- AuTlO₃ (space group Pnma): r²SCAN volume 14.7 Å^3/atom
- ThSiO4 (space group I41/amd): GGA-PBEsol average phonon linewidth-to-frequency ratio at 600 K from the Boltzmann transport equation with PBEsol 2.3 %, lowest directional κL at 600 K from the PBEsol phonon Boltzmann transport equation 6.67 W/(m·K), κL,max/κL,min at 600 K from the PBEsol phonon BTE 1.21, κL in the highest-conductivity direction (BTE, PBEsol, 600 K) 8.05 W/(m·K), phonon mean free path at 50% cumulative lattice thermal conductivity at 600 K (BTE, PBEsol) 39.7 nm, average lattice thermal conductivity of the isotopically pure crystal at 600 K (BTE, PBEsol) 7.14 W/(m·K)
- NiGeSi₂ (space group P3̄m1): r²SCAN+rVV10 largest principal value of the plasma frequency tensor 3.70 eV, plasma frequency spread Δωp (max − min) 2.99 eV
- TlInSe2 (space group C2/m): r²SCAN+rVV10 ΔHf -0.63 eV/atom
- ScBaTlBr₆ (space group P2₁): DD-r²SCANH with spin-orbit coupling calculated band gap 5.20 eV
- Zn₃Li₂SiSb₄ (space group I4̄2m): GGA-PBEsol magnetic moment 0.00 μB/atom
- LaOS (space group C2/m): r²SCAN with independent particles and G0W0's gap, where absorption reaches 1 per μm (remark: by direct transitions alone, 0.35 eV above the indirect gap) absorption onset (α = 1 μm⁻¹) 4.22 eV
- H-phase Ti₂CS, neutral V_C, C-rich: r²SCAN formation energy E_f 3.12 eV
- NiSiP₄ (space group P2/m): r²SCAN crystal density 3.88 g/cm3, cohesive energy per atom 4.06 eV/atom, electronic density of states at the Fermi level N(EF) 0.236 per eV per atom
- InAu₅Ac (space group I4̄m2): anisotropic Eliashberg theory in PBEsol Tc obtained by solving the anisotropic Eliashberg equations 0.6 K
- Hg₂CaB₆O₁₂ (space group P1̄): HSE calculated band gap 5.00 eV
- HfS2 (space group I41/amd): r²SCAN magnetic moment 0.00 μB/atom
- ZnLi₂Ge₃ (space group Pmn2₁): r²SCAN crystal density 4.86 g/cm3, E_hull (compound itself excluded from the hull) 26 meV/atom, cohesive energy per atom 2.94 eV/atom, electronic density of states at the Fermi level N(EF) 0.07 per eV per atom
- cubic GaSb: r²SCAN+rVV10 maximum electromechanical coupling coefficient k_t² 0.4 %, d33,max 2.9 pC/N, largest e33 over all crystal orientations 0.26 C/m², maximum piezoelectric voltage constant g33 20.2 mV m/N, hydrostatic charge constant (dh) 0.0 pC/N, largest shear piezoelectric strain constant 5.1 pC/N
- V2CrB6 (space group P6/mmm), wavelength: 633, thickness: 10: GGA-PBEsol b* (yellowness/blueness) 5, C*ab 7, flat-surface absorptance averaged over the solar spectrum 37 %, visible light transmission (VLT) at 10 nm film thickness 29 %, hyperbolic window width ΔE 0.00 eV, polarised reflectance contrast ΔR at 633 nm 12 points
- beta-Eu₂SiO₄: r²SCAN mean linear thermal expansion coefficient at 300 K within the full quasi-harmonic approximation (r2SCAN) 10.8 10⁻⁶/K, percentage of the positive CTE contribution offset by negative-Grüneisen modes at 300 K (r2SCAN) 0.0 %
- BaNdO₄B (space group P6̄m2): HSE (remark: 4f levels left out) calculated band gap 4.79 eV
- CrTbSe₃ (space group Pnma): r²SCAN ΔHf -1.48 eV/atom
- In₂Cd₃Te₆ (space group R3): r²SCAN ΔHf -0.51 eV/atom
- ZrLiKF₆ (space group F4̄3m): r²SCAN volume 14.9 Å^3/atom
- BPO₄ (space group P2/c): r²SCAN strongest IR peak position (770–1250 cm⁻¹) 1076 cm^-1, relative contribution of the most intense infrared peak in the range 770–1250 cm⁻¹ to the total intensity of the whole spectrum 14 %, integrated molar absorption coefficient of the strongest IR line from 770 to 1250 cm⁻¹ 884 km/mol per formula unit, total IR intensity per unit volume between 770 and 1250 cm⁻¹ 86.02 km/mol per Å³
- AgNa₂KO₂ (space group Pnnm), temperature: 300: Boltzmann equation in PET-MAD, on a structure that the potential relaxed and DFT didn't wave-like tunneling fraction of κL at 300 K from the Boltzmann transport equation with a machine learning potential 10 %, proportion of heat-carrying phonon scattering due to 4-phonon interactions at 300 K (Peierls-Boltzmann equation, machine-learning force field) 12 %, κ-weighted median phonon MFP (MLIP, BTE, 300 K) 11.5 nm
- KPt2Te2 (space group P63/mmc): r²SCAN magnetic moment 0.00 μB/atom
- NbCs₂SbO₆ (space group P2₁/m): DD-RSH-CAM with spin-orbit coupling calculated band gap 6.69 eV